r2SCAN+D3(BJ) run on NbMoS3Se (P3m1), under 2 GPa pressure finished: unit-cell parameter a = 3.259 Å, c-axis lattice parameter = 12.11 Å, ρ_calc = 5.424 g/cm³, nearest-neighbor distance averaged over all atoms = 2.449 Å, shortest Se–neighbor distance in the first coordination shell = 2.567 Å, maximum first-shell bond length around selenium = 2.567 Å
PBEsol run on elpasolite Cs2NaScF6 finished: formation energy from the elements = -3.3 eV/atom
PET-OMAD-S+D3(BJ) (machine-learned potential) run on In5BP2As4 (P1) finished: Voigt–Reuss–Hill shear modulus = 26.73 GPa, Young's modulus E in the Hill approximation = 69.18 GPa, Poisson's ratio (Hill) = 0.294, longitudinal wave velocity of the polycrystalline aggregate = 4.135 km/s, aggregate shear-wave velocity V_S = 2.233 km/s, θ_D^el = 255.7 K
AM05 run on TaTi3Si2Ge2 (Pmmm) finished: average DOS within approximately ±0.2 eV of the Fermi level = 0.633 states/eV per atom
LDA run on ordered Zr0.5Hf0.5S2 (P-6m2) finished: calculated bandgap energy = 0.0 eV
LDA run on ordered W0.5Mo0.5SSe (P-6m2) finished: electron band mass = 0.60 m_0
LDA run on ordered Sc0.5In0.5N (R-3m) finished: m_h* (harmonic average over directions) = 0.397 m_0
LDA run on ordered TiS1.5Se0.5, ultrathin sheet (remark: doubtful: it includes the strain energy of another functional's geometry) finished: formation energy from the elements = -1.3 eV/atom